{"formula": "La4AlSbSe2", "sg": "P2/m", "xc": "SevenNet-l3i5 (machine-learned potential)", "polycrystalline shear modulus in the Voigt-Reuss-Hill approximation [GPa]": 23.48, "Young's modulus (Voigt–Reuss–Hill average) [GPa]": 61.63, "Poisson's ratio from the Hill-averaged bulk and shear moduli": 0.312, "polycrystalline longitudinal sound velocity [km s⁻¹]": 3.898, "S-wave velocity of the polycrystalline material [km s⁻¹]": 2.036, "Debye temperature (elastic) [K]": 214.5}
{"formula": "Au3Ag", "sg": "I4/mmm", "xc": "r2SCAN+SOC", "N(E) within ~0.2 eV of EF [states/eV per atom]": 0.268, "average electron speed at the Fermi level [10⁵ m/s]": 12.21}
{"formula": "IrPd2", "sg": "I4/mmm", "xc": "r2SCAN", "N(E) within ~0.2 eV of EF [states/eV per atom]": 1.672, "average electron speed at the Fermi level [10⁵ m/s]": 3.318, "polycrystalline shear modulus in the Voigt-Reuss-Hill approximation [GPa]": 89.74, "Young's modulus (Voigt–Reuss–Hill average) [GPa]": 239.1, "elastic tensor component C11 [GPa]": 374.2, "elastic tensor component C12 [GPa]": 157.8}
{"formula": "YHfTaO6", "sg": "P-31c", "xc": "LDA", "volume [Å^3/atom]": 12.7}
{"formula": "Y4CGe2", "sg": "I4/mmm", "xc": "PBEsol", "softest optical mode frequency at q = 0 (negative if unstable) [1/cm]": 82.42}
{"formula": "Sr2ZrO2Te2", "sg": "I4/mmm", "xc": "HSE06", "calculated smallest valence-to-conduction band gap at the same k-point [eV]": 1.728, "optical transition energy (median) [eV]": 5.720}
{"formula": "C11H6ClO3P", "sg": "P-1", "xc": "r2SCAN+D3(BJ)", "lattice parameter b [angstrom]": 8.274, "cell length c [angstrom]": 10.11, "volumetric mass density [g/cm^3]": 1.716, "⟨dNN⟩ [angstrom]": 1.249, "minimum first-shell coordination distance d_min of O [angstrom]": 1.201, "maximum first-shell bond length around oxygen [angstrom]": 1.406}
{"formula": "rhombohedral Bi2Te3", "sg": "R-3m", "xc": "HISS", "electron effective mass [mₑ]": 0.12, "lab value": "electron mass = 0.58 m_e (tetradymite, density-of-states)"}
{"formula": "Sr2HfPtO6", "sg": "C2/m", "case": "under 5 GPa", "xc": "mBJ", "calculated Eg [eV]": 2.72}
{"formula": "Cs2Ba2AsSb", "sg": "P4mm", "xc": "r2SCAN", "softest optical mode frequency at q = 0 (negative if unstable) [1/cm]": 19.22}
{"formula": "Mg2Ti2Ir2InAl", "sg": "P-4m2", "case": "biaxially strained by -0.5% in the (001) plane", "xc": "PBEsol", "remark": "doubtful", "electron effective mass [mₑ]": 2.33}
{"formula": "YAlCl6", "sg": "C2", "case": "biaxially strained by -1% in the (001) plane", "xc": "rev-vdW-DF2", "remark": "doubtful", "directionally averaged hole effective mass (harmonic mean) [mₑ]": 1.770}